First-principles data

In experiments on PbCl2 (orthorhombic, Pnma), the band gap is 4.88 eV (298 K). HSE gives lead chloride (PbCl₂) in Fm3̄m, #225 a calculated min. direct gap of 5.14 eV.
HSE gives Na₅GaGe₂ in P2₁/m, #11 a calculated min. direct gap of 0.99 eV and a calculated band gap in the presence of spin-orbit coupling of 0.38 eV.